Formula  Space group  System  Theory  Result
Cu2SnSSe2  Cmc21  -  HISS  theoretical smallest direct gap 0.816 eV; hole mass (harmonic mean over directions) 0.344 m_e
Ga5AlN3As3(10-10) surface  P31m, no. 157  10.7 Å film  HISS  theoretical smallest direct gap 0.947 eV
PbClI  P4/nmm  (100) surface, 11.8 Å film  HISS+SOC  theoretical smallest direct gap 2.839 eV
FrKCl2  R-3m  (11-20) surface, 4.7 Å film  HSE06  theoretical smallest direct gap 5.523 eV
FrTlCl3  -  (110) film, about 8 Å thick, with Br for the outermost Cl  HSE06  theoretical smallest direct gap 2.713 eV
InGaAl3Sb5(11-20) surface  R3m, no. 160  6.6 Å film  HSE06  theoretical smallest direct gap 0.803 eV
Rb2CdSbH  P21/m, no. 11  -  PBEsol  theoretical smallest direct gap 1.492 eV
Mg2CdHgTe4(11-20) surface  P3m1, no. 156  6.9 Å film  HISS  theoretical smallest direct gap 2.826 eV